| crystal | space group | method | result |
|---|---|---|---|
| Sr2ZnIrO6 | P-1 | r²SCAN shifted to the HSE06 gap | static index of refraction (electronic only) 2.49; electronic contribution to the dielectric constant 6.22; index of refraction at 589 nm 3.03; long-wavelength refractive-index anisotropy 0.061; birefringence Δn at 589 nm 0.235; energy at which direct absorption first reaches 1 per micrometre 2.12 eV |
| CoGa4Th | Cmcm | DFT-r2SCAN | Re(ε) at 633 nm -0.33; imaginary part of the dielectric function at 633 nm 29 |